DFT results

Formula & Space group & Theory & Remark & Mixing enthalpy with respect to P4/mmm Hf$_{4}$FeZn and P4/mmm Hf$_{4}$CoZn [meV/atom] \\
\hline
Hf8FeCoZn2 & I4/mmm & DFT (LDA) & doubtful: it includes the strain energy of another functional's geometry & 4.160 \\